First-principles data

We ran r2SCAN+D3(BJ) on germanium incorporated on the phosphorus sublattice (Ge_P) in PtPBr (P3m1, #156) (1 of 9 replaced) and found that its lattice constant a is 3.521 Å, its c lattice constant is 5.963 Å, its ⟨d⟩ from the doped site to its 3 NNs is 2.524 Å and its relative change in mean atomic volume is -2.245 %.
We ran PBE+D3(BJ) on WNbS4 (P-6m2, #187) and found that its lattice constant a is 3.226 Å and its c lattice constant is 12.01 Å.